Calculated properties

Rb<sub>2</sub>MgCl<sub>2</sub>Br<sub>2</sub> in #139, neutral Br vacancy (V<sub>Br</sub>), 35-atom cell, from the pure elements by SCAN (remark: doubtful: it includes the strain energy of another functional's geometry) => formation energy E<sub>f</sub> 4.46 eV
InAl3B2As6 in P1, Ge substituting for B (site 1 of 2), 1 in 4 by MS1 (remark: doubtful: it includes the strain energy of another functional's geometry) => substitution energy E<sub>sub</sub> -1.02 eV
PuSi(001) surface in #62, 5.6 Å film by GAM => electron work function 3.42 eV
Mg4YCu in Cmmm, Cd substituting for Mg (site 2 of 6), 1 in 32 by HSE06 hybrid DFT => density of electronic states g(E) within roughly 0.4 eV on either side of the Fermi level 0.447 states/eV per atom
Ac4Cu4O4SeS3 in I4mm by MACE-MPA-0 (machine-learned potential) => speed of sound (shear waves, polycrystal) 2.109 km/s, Debye temperature derived from elastic moduli 262.2 K
BaCaSn(010) surface in #62, 7.9 Å film by DFT (PBEsol) => electron work function 3.14 eV
TiNb2Ru3 in P-3m1, (10-10) surface, 11.4 Å film by HISS => theoretical band gap 0.00 eV
Pb<sub>4</sub>CdS<sub>3</sub>Se<sub>2</sub>(100) surface in #107, 4.2 Å film by r2SCAN meta-GGA => electron affinity 3.23 eV